| Formula | Space group | Case | Functional | Remark | Result |
|---|---|---|---|---|---|
| R-type MoSe<sub>2</sub> homobilayer midway between the AbA BcB and AbA CaC registries | - | bottom-up stacking notation, uppercase anions | RPA@PBEsol on r2SCAN+rVV10 geometries | not checked against measurements; sensitive to the layer spacing, which this method didn't relax | energy relative to AbA BcB stacking 14.74 meV per unit cell |
| InHF<sub>2</sub>⁻(g) → InF<sub>2</sub>⁻(g) + H(g) | - | - | ωB97M-V//ωB97X-D3(BJ) | not checked against measurements | dissociation energy at 0 K 1.28 eV |
| pair of neutral Ga and I atoms in vacuum | - | lowest-lying electronic state obtained | scalar-relativistic r2SCAN | - | highest occupied orbital energy (0.3 Å apart) -3.16 eV; highest occupied orbital energy (0.35 Å apart) -4.42 eV; highest occupied orbital energy (0.4 Å apart) -1.61 eV; highest occupied orbital energy (0.45 Å apart) -2.75 eV; highest occupied orbital energy (0.5 Å apart) -2.52 eV; highest occupied orbital energy (0.6 Å apart) -2.51 eV |
| TMA precursor adsorbed on bare In<sub>0.5</sub>Ga<sub>0.5</sub>As(110) | - | molecularly adsorbed at 0.69 per nm² | r2SCAN+rVV10 | the alloy is an ordered stand-in | shortest bond from adsorbate Al to surface As 2.52 Å; shortest bond from adsorbate C to surface Ga 2.07 Å; largest change in Al-C bond length on adsorption 0.318 Å |
| orthorhombic intermetallic RuAl<sub>6</sub> | Cmcm | r2SCAN cell and atomic positions, with c > a > b | HSE06 + Boltzmann transport with a constant mean free path | not checked against measurements | transverse orbital magnetoresistance Δρ/ρ (averaged over three axes, with field times mean free path at 100 T nm) 3.6 %; transverse orbital magnetoresistance Δρ/ρ (averaged over three axes, with field times mean free path at 1000 T nm) 110 %; longitudinal orbital magnetoresistance Δρ/ρ (averaged over three axes, with field times mean free path at 100 T nm) 2.0 %; longitudinal orbital magnetoresistance Δρ/ρ (averaged over three axes, with field times mean free path at 1000 T nm) 23 % |
| amorphous BN (sp²-bonded) containing one interstitial Ca atom | - | total cell charge 0, mean over cells of the lowest-energy site | DFT-r2SCAN | not checked against measurements; the glass is a bond-switching model; the guest binds to a flaw of the glass in some cells; the glass settled further in some cells | solution energy (against bulk Ca) -2.46 eV; solution energy (against a free Ca atom) -4.57 eV |
| orthorhombic TiSi<sub>2</sub> (titanium silicide) | Fddd | titanium antisite on the silicon site (Ti<sub>Si</sub>), a < b < c | PBEsol + dilute-defect thermodynamics | not checked against measurements | effective (Arrhenius) formation energy at 300 °C (stoichiometric crystal) 2.53 eV; effective (Arrhenius) formation energy at 300 °C (0.2 at.% excess Si) 5.35 eV; effective (Arrhenius) formation energy at 300 °C (0.2 at.% excess Ti) 0.00 eV |
| 4H-SiC | P63mc | interstitial Co | DD-RSH-CAM | a lower state may be missing; less sure for a partly filled d or f shell; this method missed its lab check | transition level above valence band (+2/+1) 0.64 eV; transition level below conduction band (+2/+1) 2.70 eV; transition level above valence band (+1/-1) 3.10 eV; transition level below conduction band (+1/-1) 0.24 eV |